First-principles data

1. bond cleavage in gaseous OsS₂⁻ yielding OsS⁻ and a neutral S atom: ωB97M-V//ωB97X-D3(BJ) (remark: not checked against measurements) dissociation energy at 0 K 5.49 eV
2. gas-phase dissociation SnMe3(NMe2)⁻ → SnMe2(NMe2) + CH3⁻: ωB97M-V//ωB97X-D3(BJ) (remark: not checked against measurements; the ion is at best metastable) dissociation energy at 0 K 2.29 eV
3. the gas-phase dissociation ReBr2⁺ → ReBr⁺ + Br: ωB97M-V//ωB97X-D3(BJ) (remark: not checked against measurements) dissociation energy at 0 K 2.92 eV
4. the gas-phase dissociation GeHBr2⁺ → GeBr2⁺ + H: ωB97M-V//ωB97X-D3(BJ) (remark: not checked against measurements) dissociation energy at 0 K 3.01 eV
5. gas-phase dissociation CH2Ph⁺ → Ph⁺ + CH2, parent molecule: benzyl radical: ωB97M-V//ωB97X-D3(BJ) (remark: not checked against measurements) dissociation energy at 0 K 6.21 eV
6. gas-phase dissociation LuMe2⁺ → LuMe⁺ + CH3: ωB97M-V//ωB97X-D3(BJ) (remark: not checked against measurements) dissociation energy at 0 K 2.74 eV
7. gas-phase dissociation ZrCl(NMe2)⁺ → ZrCl + NMe2⁺: ωB97M-V//ωB97X-D3(BJ) (remark: not checked against measurements; unsure, as CCSD(T) disagrees; a ground state's spin is unsure; the ion is taken intact, though it has a lower isomer) dissociation energy at 0 K 6.65 eV
8. fragmentation pathway [NbFCl₄]⁺ → NbFCl₃ + [Cl]⁺ (gas phase): ωB97M-V//ωB97X-D3(BJ) (remark: not checked against measurements) dissociation energy at 0 K 5.50 eV
9. bond cleavage in gaseous GaFBr₂⁻ yielding GaFBr⁻ and a neutral Br atom: ωB97M-V//ωB97X-D3(BJ) (remark: not checked against measurements) dissociation energy at 0 K 2.31 eV
10. gas-phase dissociation TeMe(SMe)⁺ → TeMe + SMe⁺: ωB97M-V//ωB97X-D3(BJ) (remark: not checked against measurements) dissociation energy at 0 K 3.62 eV
11. gas-phase dissociation TiCl3(NEt2)⁻ → TiCl3⁻ + NEt2: ωB97M-V//ωB97X-D3(BJ) (remark: not checked against measurements) dissociation energy at 0 K 3.03 eV
12. gas-phase dissociation HfF4(OMe2)⁺ (in loosely held pieces) → HfF3(OMe2) + F⁺: ωB97M-V//ωB97X-D3(BJ) (remark: not checked against measurements) dissociation energy at 0 K 14.08 eV
13. fragmentation of gaseous IrOBr⁺ to IrO⁺ and a neutral Br atom: ωB97M-V//ωB97X-D3(BJ) (remark: not checked against measurements) dissociation energy at 0 K 2.86 eV
14. gas-phase dissociation Cu(CNMe)⁺ → Cu + CNMe⁺, CNMe: methyl isocyanide: ωB97M-V//ωB97X-D3(BJ) (remark: not checked against measurements) dissociation energy at 0 K 6.75 eV
15. gas-phase dissociation AlF3(OMe2)⁻ (in loosely held pieces) → AlF2(OMe2)⁻ (as loosely held pieces) + F: ωB97M-V//ωB97X-D3(BJ) (remark: not checked against measurements; the ion is at best metastable; a dipole-bound anion wouldn't show in this basis) dissociation energy at 0 K 5.39 eV
16. fragmentation pathway [ReO₂Cl₃]⁺ → ReOCl₃ + [O]⁺ (gas phase): ωB97M-V//ωB97X-D3(BJ) (remark: not checked against measurements) dissociation energy at 0 K 7.55 eV
17. gas-phase dissociation NiPr2⁺ (rearranged) → NiPr + iPr⁺, parent molecule: diisopropylaminyl radical: ωB97M-V//ωB97X-D3(BJ) (remark: not checked against measurements) dissociation energy at 0 K 5.22 eV
18. gas-phase dissociation SiF2(OtBu)⁺ → SiF(OtBu)⁺ + F: ωB97M-V//ωB97X-D3(BJ) (remark: not checked against measurements) dissociation energy at 0 K 6.13 eV
19. bond cleavage in gaseous AlBr₂I⁻ yielding AlBr₂⁻ and a neutral I atom: ωB97M-V//ωB97X-D3(BJ) (remark: not checked against measurements) dissociation energy at 0 K 2.32 eV
20. the gas-phase dissociation TaCl4(OSiH3)⁺ → TaCl4 + SiH3O⁺ (rearranged): ωB97M-V//ωB97X-D3(BJ) (remark: not checked against measurements) dissociation energy at 0 K 0.90 eV
21. the gas-phase dissociation GaMe(OtBu)⁻ → Ga(OtBu) + CH3⁻: ωB97M-V//ωB97X-D3(BJ) (remark: not checked against measurements) dissociation energy at 0 K 2.26 eV
22. gas-phase OH elimination from HfCl₂(OH)⁻ yielding HfCl₂⁻: ωB97M-V//ωB97X-D3(BJ) (remark: not checked against measurements) dissociation energy at 0 K 5.34 eV
23. the gas-phase dissociation Sb(OH)2⁻ → Sb(OH) + OH⁻: ωB97M-V//ωB97X-D3(BJ) (remark: not checked against measurements) dissociation energy at 0 K 2.74 eV
24. gas-phase fragmentation pathway [OsBr]⁻ → [Br]⁻ + Os: ωB97M-V//ωB97X-D3(BJ) (remark: not checked against measurements; includes a large, rough spin-orbit shift) dissociation energy at 0 K 1.44 eV
25. Cl⁻ formation from gas-phase TaF₃Cl₂⁻ by neutral loss of TaF₃Cl: ωB97M-V//ωB97X-D3(BJ) (remark: not checked against measurements) dissociation energy at 0 K 2.58 eV
26. the gas-phase dissociation SiBrI⁺ → SiI + Br⁺: ωB97M-V//ωB97X-D3(BJ) (remark: not checked against measurements) dissociation energy at 0 K 6.34 eV
27. splitting of PH₂(NCO)⁺ in vacuum into neutral PH₂ and the NCO cation: ωB97M-V//ωB97X-D3(BJ) (remark: not checked against measurements) dissociation energy at 0 K 5.95 eV
28. fragmentation pathway [VOCl₂]⁺ → VCl₂ + [O]⁺ (gas phase): ωB97M-V//ωB97X-D3(BJ) (remark: not checked against measurements; unsure, as CCSD(T) disagrees) dissociation energy at 0 K 9.14 eV
29. splitting of As(SH)₂⁺ in vacuum into neutral As(SH) and the SH cation: ωB97M-V//ωB97X-D3(BJ) (remark: not checked against measurements) dissociation energy at 0 K 5.51 eV
30. gas-phase dissociation BMeBr2⁺ → BBr2 + CH3⁺: ωB97M-V//ωB97X-D3(BJ) (remark: not checked against measurements) dissociation energy at 0 K 4.23 eV
31. Cl⁻ formation from gas-phase GaH₂Cl⁻ by neutral loss of GaH₂: ωB97M-V//ωB97X-D3(BJ) (remark: not checked against measurements) dissociation energy at 0 K 1.67 eV
32. Rh(OH)⁻(g) → Rh(g) + OH⁻(g): ωB97M-V//ωB97X-D3(BJ) (remark: not checked against measurements; a ground state's spin is unsure; spin-contaminated; an atom's spin-orbit lowering may be too small) dissociation energy at 0 K 2.44 eV